First-principles data

Crystal & Space group & System & Functional & Remark & Substitutional energy [eV] \\
\hline
hexagonal Sc$_5$Sn$_3$ & P6$_3$/mcm, no. 193 & germanium at the tin position (Ge$_{\mathrm{Sn}}$), 1-in-12 replacement & HSE06 & doubtful: it includes the strain energy of another functional's geometry & -0.27 \\
trigonal RuCd$_2$C$_6$N$_6$ & P$\bar{3}$1m, no. 162 & selenium at the nitrogen position (Se$_{\mathrm{N}}$), 1-in-18 replacement & HSE06 & - & 3.32 \\
orthorhombic SrHfO$_3$ & Cmcm, no. 63 & silver at the strontium position (Ag$_{\mathrm{Sr}}$) (4-fold site), 1-in-8 replacement & r²SCAN+D3(BJ) & - & 7.75 \\
tetragonal La$_{12}$InSn$_3$ & P4/mmm, no. 123 & arsenic at the tin position (As$_{\mathrm{Sn}}$) (site 1 of 2), 1-in-6 replacement & r2SCAN & - & -0.34 \\
Zr3Ti2NbN6 & P3m1 & Sb substituting for Nb, 1 in 4 & PBEsol & - & 5.89 \\
orthorhombic Nb$_5$B$_2$P & Fmmm, no. 69 & arsenic at the phosphorus position (As$_{\mathrm{P}}$), 1-in-4 replacement & PET-OMat-S (machine-learned potential) & - & 0.88 \\
monoclinic In$_4$AlN$_2$As$_3$ & Cm, no. 8 & cadmium at the indium position (Cd$_{\mathrm{In}}$) (next to 4 As), 1-in-12 replacement & vdW-DF-cx & doubtful: it includes the strain energy of another functional's geometry & 0.38 \\
tetragonal TiAg$_2$Al$_9$ & P4/mmm, no. 123 & magnesium at the silver position (Mg$_{\mathrm{Ag}}$), 1-in-8 replacement & r²SCAN+rVV10 & doubtful: it includes the strain energy of another functional's geometry & -0.35 \\